First-principles data

[B2GP-PLYP-D3(BJ)//ωB97X-D3(BJ)] gaseous Ta(OEt)5, name: pentaethoxotantalum (remark: not checked against measurements): vertical ionization energy = 9.57 eV, adiabatic ionization energy = 8.08 eV
[CCSD(T)//ωB97X-D3(BJ)] gaseous SnH2F2, name: difluorodihydridotin (remark: not checked against measurements): vertical ionization energy = 12.69 eV, adiabatic ionization energy = 11.79 eV, adiabatic electron affinity = 0.79 eV, anion vertical detachment energy = 2.77 eV
[B2GP-PLYP-D3(BJ)//ωB97X-D3(BJ)] gaseous RhBr(CO)2, name: bromodicarbonylrhodium (remark: not checked against measurements): vertical ionization energy = 9.58 eV, adiabatic ionization energy = 9.42 eV, vertical electron affinity = 2.00 eV, adiabatic electron affinity = 2.50 eV, anion vertical detachment energy = 3.03 eV
[PBE0-D3(BJ)//ωB97X-D3(BJ)] gaseous Sn(GeH3)Cl3, name: trichloro(germyl)tin (remark: not checked against measurements): vertical ionization energy = 10.31 eV, adiabatic ionization energy = 9.67 eV, vertical electron affinity = 0.74 eV, adiabatic electron affinity = 1.91 eV, anion vertical detachment energy = 3.37 eV
[r2SCAN-D4//ωB97X-D3(BJ)] gaseous V(OiPr), name: isopropoxovanadium (remark: not checked against measurements): vertical ionization energy = 6.61 eV, adiabatic ionization energy = 6.33 eV, vertical electron affinity = 0.44 eV, adiabatic electron affinity = 0.51 eV, anion vertical detachment energy = 0.55 eV
[r2SCAN-D4//ωB97X-D3(BJ)] gaseous SiF3(acac), name: (acetylacetonato)trifluorosilane (remark: not checked against measurements): vertical ionization energy = 9.79 eV, adiabatic ionization energy (the cation is rearranged) = 9.14 eV, vertical electron affinity = 0.80 eV, adiabatic electron affinity = 1.28 eV, anion vertical detachment energy = 1.62 eV
[PBE0-D3(BJ)//ωB97X-D3(BJ)] gaseous InHCl, name: chlorohydridoindium (remark: not checked against measurements): vertical ionization energy = 8.44 eV, adiabatic ionization energy = 7.41 eV, vertical electron affinity = 1.63 eV, adiabatic electron affinity = 2.11 eV, anion vertical detachment energy = 2.39 eV
[ωB97M-V//ωB97X-D3(BJ)] gaseous ZnEt(OiPr), name: ethyl(isopropoxo)zinc (remark: not checked against measurements): vertical ionization energy = 9.15 eV, adiabatic ionization energy = 8.72 eV